| Crystal | Space group | Case | Method | Result |
|---|---|---|---|---|
| Li4CoNi2CuSn4 | P21/m | - | r2SCAN | net magnetization 0.00 μB per atom |
| TlGa2(BO3)3 | P-62c | (10-14) surface | band alignment in G0W0 (on r²SCAN's bands) | E_vac − E_VBM at the G0W0 level 9.32 eV; G0W0 electron affinity of the most stable surface 4.93 eV |
| Ba4Ti7TaAs8O4 | Pmmm | - | r2SCAN | formation energy per atom -1.75 eV atom⁻¹ |
| orthorhombic strontium cerate | - | - | PBEsol | shear modulus μ 53 GPa; elastic modulus 139 GPa |